Calculated properties

Formula & Space group & Case & Functional & EA [eV] & experiment \\
\hline
tin titanium oxide (SnTiO$_{3}$) & - & neutral antisite Sn on the Ti sublattice (SnTi) in a sheet, 30-atom simulation cell & PBEsol & 3.26 & - \\
scandium(III) iodide (ScI$_{3}$) & - & two-dimensional crystal & N12-SX & 3.47 & - \\
UO2F2 & - & H substituting for F in a sheet, 1 in 14 & HSE06 & 5.35 & - \\
monoclinic yttrium sesquioxide(001) & - & 14.0 Å slab & r2SCAN+rVV10 & 1.40 & Y2O3 (Ia-3): electron affinity = 1.84 eV \\
LaTlSeTe & R3m & (11-20) surface, 4.5 Å film & HSE12s+SOC & 2.71 & - \\
potassium mercury selenide (KHgSe) & C2/m & (001) face, 14.5 Å slab & rSCAN & 2.44 & - \\
thallium monofluoride (TlF) & Pbcm & two-dimensional crystal, 2 monolayers & HSE06@PBE & 2.34 & - \\
Ca3TaN3 & Cmcm & (001) surface, 7.6 Å film & PBEsol & 2.96 & - \\
Pb$_{4}$CdS$_{3}$Se$_{2}$(100) & I4mm & 8.4 Å slab & TASK & 2.56 & - \\
thallium chromium osmium oxide (TlCrOsO$_{6}$) & P312 & (11$\bar{2}$0) face, 5.1 Å slab & HISS & 4.25 & - \\
CuC3NH4I & - & sheet & r²SCAN & 3.48 & - \\
Cs2Cu2SSe & Amm2 & (010) surface, 8.0 Å film & HSE12s & 2.25 & - \\
YAgSe2 & P-3m1 & (11-20) surface, 12.1 Å film & PBEsol & 3.82 & - \\
thallous nitrite (TlNO$_{2}$) & P3$_{1}$21 & (10$\bar{1}$0) face, 11.1 Å slab & HSE12s & 2.80 & - \\
CaHfS3 & Pnma & (100) surface, 13.9 Å film & HSE06 & 4.01 & - \\
lanthanum lutetium scandium oxide (La$_{2}$LuScO$_{6}$) & P$\bar{6}$m2 & (11$\bar{2}$0) face, 5.6 Å slab & PBEsol & 1.71 & - \\